InSe (Pnnm), (010) surface, 16.6 Å film by GGA-PBE (remark: doubtful: it includes the strain energy of another functional's geometry) → surface energy 0.4 J/m2
α-Ga2O3 (R-3c), (10-11) facet, 8.3 Å film by GGA-PBEsol → electron affinity 5.4 eV [measured: Ga2O3 (β): electron affinity 4 eV (bulk)]
CoPdGe2 (P2_1), (001) facet, 4.9 Å film by LDA → work function 4.8 eV
Pd2GeSi (P21/m), (010) surface, 5.2 Å film by GGA-PBEsol → density of states within about 0.2 eV of the Fermi level 0.424 states/eV per atom
Mg2TiGeO6 (R3), Ga-on-Ti substitution (Ga_Ti), 1 in 4 by MACE-MPA-0 (machine-learned potential) → substitution energy 4.7 eV
MgCd3Te4 (P3m1), neutral Cd antisite on the Mg site (Cd_Mg), 32-atom cell by GGA-PBE → mean outward shift of the defect site's first shell of neighbours 0.034 Å, largest shift of a host atom 0.046 Å
rh-In2O3, (0001) facet, 4.9 Å film by PBE+D3(BJ) → electron affinity 4.5 eV [measured: In2O3 (Ia-3): electron affinity 4.5 eV]
ZrTiCoSi2 (I-4m2), (100) surface, 7.5 Å film by GGA-PBEsol → theoretical band gap 0.0 eV